crystal, space group, system, theory, remark, result, experiment
LuGaO₃, "P2₁/c, monoclinic", -, r2SCANh, -, theoretical least direct gap 4.77 eV; density 7.32 g/cm³; energy above competing phases 52 meV/atom, LuGaO3 (phase not stated): density 8.8 g/cm³
MgNiPd₂O₆, "Cmmm, orthorhombic", -, r2SCAN+U, -, net magnetic moment 0.0 μB per atom, -
tetragonal scheelite BiVO₄, "I4₁/a, tetragonal", "temperature: 900, bands: hse06, carriers: electrons, doping: 19", phonons at Γ and the response to a field (r2SCAN), -, "static permittivity, as AMSET was given it 74.7; polar phonon's effective energy 46 meV", -
LiBeP, "P6₃mc, hexagonal", -, r2SCAN+rVV10, -, shear modulus 77 GPa; Young's modulus 176 GPa, -
fluorite-type SnO₂, "Fm3̄m, cubic", -, r²SCAN, -, formation energy -1.6 eV per atom, "SnO2 (rutile, P42/mnm): formation enthalpy -138.8 kcal/mol"
TaBO4, I41/amd, -, DD-r2SCANH with spin-orbit coupling, -, theoretical band gap 6.0 eV, -
(NO)(CO2)(BF4), P21/m, -, r2SCAN+rVV10, -, density 2.25 g/cm³; energy above competing phases 19 meV/atom; cohesive energy 4.90 eV/atom, -
ScZrPd₆, "Fm3̄m, cubic", spin-orbit: if heavy, r²SCAN, -, "resistivity at 300 K of a square wire 8 nm wide in r2SCAN, with any correction for spin-orbit coupling 14.7 μΩ cm", -
rhombohedral CsPbF₃, -, -, HSE06 with spin-orbit coupling, -, linear coefficient of the conduction edge's spin splitting in HSE06 1.57 eV Å; overall share of the conduction edge's spins on one axis in HSE06 50 %; excess of the least direct gap over the band gap with spin-orbit coupling in HSE06 0.02 eV; overall share of the valence edge's spins on one axis in HSE06 50 %; valley splitting of the valence edge in HSE06 0.000 meV; share of Rashba's pattern in the conduction edge's spins in HSE06 100 %, -
MgSb, "Pbca, orthorhombic", -, HSE, -, theoretical band gap 1.3 eV, -
KLa₅Ti₅O₁₈, "R3, rhombohedral", -, GGA-PBEsol, -, bulk modulus 171 GPa, -
ErBiV₂W₂O₁₂, "P2₁, monoclinic", temperature: 300, Boltzmann equation in r2SCAN+U, without scattering by spins, mean lattice thermal conductivity in r2SCAN+U at 300 K 3.33 W/(m K); lattice thermal conductivity in its worst direction at 300 K by the Boltzmann equation in r2SCAN+U 2.64 W/(m K); ratio of the best direction's lattice thermal conductivity to the worst's at 300 K by the Boltzmann equation in r2SCAN+U 1.59, -